Calculated properties

crystal; space group; system; method; remark; result
adatom of aluminum on the C2/m CuAl(20-1) surface with a top layer of both aluminum and copper; -; ideal cut, cell with β = 125°; r2SCAN; "not checked against measurements; another, rearranged cut of this plane is lower; this ideal face wouldn't be stable in equilibrium"; "harmonic TST attempt frequency for the [0-10] hop 11 THz; TS imaginary frequency, magnitude, [0-10] direction 1.8 THz"
SiHI* → SiI* + H* on Co/Si-terminated CoSi(100); -; -; harmonic transition-state theory on rev-vdW-DF2; "this method missed its lab check on barriers; a bond is so stretched that an adsorbate may be little more than its pieces"; "log10(k_f/s⁻¹) at 200 °C 12.0; log10(k_f/s⁻¹) at 300 °C 12.2; log10(k_f/s⁻¹) at 400 °C 12.3"
Pt(111)-supported Ir5 cluster; -; most stable structure located, not reacted with the substrate; RPBE; the same calculation in r2SCAN+rVV10 missed its lab check; "cluster binding energy per atom vs. separated adatoms on the surface (positive = bound) 0.88 eV; adatom detachment energy (one atom, final state an isolated adatom) 1.31 eV; energy per atom relative to the bulk metal 1.34 eV; E_bind per atom, free-atom reference (positive = stable) 5.19 eV; energy to split into supported clusters of 3 and 2 atoms 1.50 eV"
hafnium nitride; Fm-3m; Ta randomly substituted for Hf, concentration 6% on the hafnium sublattice, 2.9 per 100 sites overall, frozen ions, orientationally averaged; r²SCAN + Kubo-Greenwood on PBEsol geometries; "not checked against measurements; the extrapolation to zero broadening is over 20% unsure"; "ρ_0 7.5 micro-ohm cm; specific residual resistivity of the defects ρ_0/c 2.6 μΩ cm per % of sites"
α-cristobalite SiO2(101) with 4.9 single silanols per nm²; -; "C atom (in a molecule with no bond to the surface; bonded to 3 H and Si; one of 3 alike) of intact adsorbed trimethyl(pyrrolidino)silane, coverage 0.61 per nm²"; r²SCAN on r²SCAN+rVV10 geometries; -; "initial-state Bader charge of C (no core hole) -0.81 e; Bader charge of C with the core hole (hole charge included) -1.42 e; adsorbate's uptake of Bader electrons in response to core ionisation (overstates the charge transfer) 0.05; full span of initial-state C 1s XPS shifts within the set of like atoms (highest − lowest) 0.20 eV"
bulk GaAs (F-43m) in which Te substitutes for 6.25% of the As (N_Te = 1.4×10²¹ cm⁻³); -; non-SOC calculation, ordered array of neutral impurities, host at its undoped r2SCAN lattice constants; HSE06 on r²SCAN geometries; not checked against measurements; impurity scattering potential for electrons (rms matrix element times cell volume) at q = 1.11 Å⁻¹ and 0.41 eV from the conduction band edge 11 eV Å³
gaseous Ge(vinyl)3⁺; -; singlet, cation of: trivinylgermanium; ωB97X-D3(BJ); -; "Ge(center)–C(ligand) distance 1.885 angstrom; angle between two Ge–C bonds 120 °"
Ga2O3 (amorphous); -; "O atom (bonded to 3 Ga; 3.14 Å from the defect) at an O vacancy (charge +2; the missing O was bonded to 4 Ga; nearest metals Ga at 1.9 Å, Ga at 2.1 Å, Ga at 2.4 Å, Ga at 2.6 Å and Ga at 3.1 Å)"; r2SCAN; "not checked against measurements; a learned potential made the glass; without the cell's charged background, about 0.2 eV higher per unit of positive charge; with the core hole its sign may differ"; "initial-state O 1s core-level binding energy shift relative to the O average in the defect-free film 0.38 eV; initial-state ΔBE(O 1s) vs. the same atom without the defect -0.05 eV"
H-free amorphous silicon oxycarbide with 9 at.% C (Si42C10O64 model); -; reaction Si-O + H2O → Si-OH + H-O of one molecule with one Si-O bond, for one 1.67 Å Si–O bond chosen for its low-energy transition state, attacked Si coordinated by 4 O, leaving O by 2 Si, Si–O–Si angle 133°; rev-vdW-DF2 on r²SCAN+rVV10 geometries; "the same calculation in r2SCAN+rVV10 missed its lab check on reaction energies; the glass is a bond-switching model"; E(product) − E(empty glass) − E(free molecule) -1.18 eV
surface reaction CH3CN_ads → CH2CN_ads + H_ads on single-crystal Ni(111); -; -; harmonic transition-state theory on r²SCAN+rVV10//rev-vdW-DF2; the same calculation in rev-vdW-DF2 missed its lab check on barriers; "log10(k_f/s⁻¹) at 200 °C 4.0; log10(k_f/s⁻¹) at 300 °C 5.5; log10(k_f/s⁻¹) at 400 °C 6.7; log10 of the site-normalized backward rate constant in s⁻¹ at unit coverages, 300 °C 7.2; base-10 logarithm of the reactive sticking coefficient at 300 °C 0.0"
Rh2LaGe2; I4/mmm; r²SCAN geometry; LAK; -; "ballistic conductance per unit area across the (001) plane 0.565 ×10¹⁵ S/m²; ballistic conductance per unit area across the (100) plane 0.355 ×10¹⁵ S/m²; ballistic conductance per unit area across the (110) plane 0.349 ×10¹⁵ S/m²; ballistic conductance per unit area across the (101) plane 0.407 ×10¹⁵ S/m²; ballistic conductance per unit area across the (111) plane 0.382 ×10¹⁵ S/m²"
monoclinic zirconia; -; defect pair of Cl replacing O and an O vacancy, minimum-energy geometry along the jump path; PBEsol; "a rival form or path lies close; not checked against measurements"; "relaxation volume of the defect with charge +3, electron chemical potential at the VBM 7.1 Å3; relaxation volume for q = +3, E_F at the CBM 10.0 Å3"